Simulation summary

Within LDA, InAl5As3Sb3 (P3m1) is found to have a calculated bandgap energy of 0.23 eV.
LaLuCN2O2 (No. 156) was studied in HSE06, where its calculated bandgap energy equals 5.12 eV.
Within PBEsol, CsRb5Au2Br4 (C2/m) (-1.5% biaxial strain in the (001) plane) is found to have a calculated bandgap energy of 3.22 eV.
CaPtAsN (No. 129) was studied in PBEsol, where its calculated bandgap energy equals 0.00 eV.
V2RhGa (P4/mmm) was studied in HSE06, where its calculated bandgap energy equals 0.00 eV.
18R-ZnS (No. 160) was studied in DSH, where its calculated bandgap energy equals 3.99 eV. As measured, ZnS (β (cubic)) has a band gap of 3.6 eV (direct).
Sr3SSe2 (No. 164) was studied in LDA, where its calculated bandgap energy equals 2.09 eV.
RbNa2CuS2 (No. 139) was studied in HSE06, where its calculated bandgap energy equals 3.09 eV.
ZrV4W (No. 216) was studied in HSE03, where its calculated bandgap energy equals 0.00 eV.
L12 Pt3In (No. 221) (+1.5% uniaxial strain along [111]) was studied in r²SCAN, where its calculated bandgap energy equals 0.00 eV. In experiments on unstrained Pt3In (Cu3Au type, Pm-3m), the band gap is 0 eV (a metal, no gap).
Within r²SCAN, Sn2Ge3C (No. 44) is found to have a calculated bandgap energy of 0.00 eV.
Within HLE17, K2SF6 (Fm-3m) is found to have a calculated bandgap energy of 4.28 eV.
Ca3Al2Te6 (No. 146) (-2% biaxial strain in the (0001) plane) was studied in LDA, where its calculated bandgap energy equals 1.13 eV.
Within DD-r²SCANH+SOC, 3C-SiC (F-43m) is found to have a calculated bandgap energy of 2.59 eV. Experiment gives SiC (F-43m) a band gap of 2.3 eV (β, sphalerite, 298 K).
SrMg2H6 (No. 123) was studied in PBE0, where its calculated bandgap energy equals 4.44 eV.
Sc6TaO12 (No. 148) was studied in HSE06, where its calculated bandgap energy equals 0.00 eV.